Calculated properties

| Compound | Space group | Theory | Remark | net magnetization [μB/atom] |
|---|---|---|---|---|
| Al₈Mg₈O₇N₈S | P1, No. 1 | HSE06 | - | 0.00 |
| NaBeAs | P63/mmc | r²SCAN | - | 0.00 |
| Sc₂TeS₂ | Immm, No. 71 | r²SCAN+rVV10 | - | 0.00 |
| CdCs₆Se₄ | P6₃mc, No. 186 | r²SCAN | - | 0.00 |
| Na₂MnS₂O₈ | C2/c, No. 15 | r²SCAN+U | - | 0.00 |
| Mg4ZrN4 | P-1 | HSE06 | - | 0.00 |
| TiSrO₃ | R3m, No. 160 | HSE06 | - | 0.00 |
| HgCd4Se5 | R3m | HSE06+D3 | - | 0.00 |
| Hf2Ni3Al5 | Fm-3m | r²SCAN | - | 0.00 |
| W₂LaRbO₈ | C2/m, No. 12 | r²SCAN | - | 0.00 |
| BiGdO₃ | R3̄, No. 148 | r²SCAN | - | 0.00 |
| BaFe₂P₂O₈ | P2₁/c, No. 14 | r²SCAN+U | - | 0.00 |
| Zn₆V | Fm3̄m, No. 225 | r²SCAN+rVV10 | - | 0.22 |
| Ti₇BiLa₂₄O₄₈ | Cm, No. 8 | HSE06 | the magnetic order is undecided | 0.01 |
| Ga₅Co₆Fe | P3̄m1, No. 164 | r²SCAN | the magnetic order is undecided | 0.00 |
| AlGeSe₃ | P3̄1m, No. 162 | r²SCAN+rVV10 | - | 0.00 |